Calculated properties

| Crystal | System | Method | Result |
|---|---|---|---|
| substitutional Ge at the Si site 1.4 Å below the Si-terminated (011) surface of MnP-type RhSi | b < a < c setting | rev-vdW-DF2 | height of Ge above the clean surface's top atoms -1.37 Å; displacement of Ge from the lattice site 0.06 Å; distance from Ge to the nearest Rh 2.43 Å; distance from Ge to the nearest Si 2.56 Å; Bader charge of Ge 0.34 e; largest displacement of a host atom 0.11 Å |
| one germanium atom incorporated on the cobalt sublattice of CoSi at 0.9 Å below the Co/Si-terminated (100) face | Ge moves off-site on relaxation | rev-vdW-DF2 | height of Ge above the clean surface's top atoms 1.03 Å; displacement of Ge from the lattice site 1.90 Å; distance from Ge to the nearest Si 2.47 Å; distance from Ge to the nearest Co 2.58 Å; Bader charge of Ge 0.07 e; largest displacement of a host atom 0.18 Å |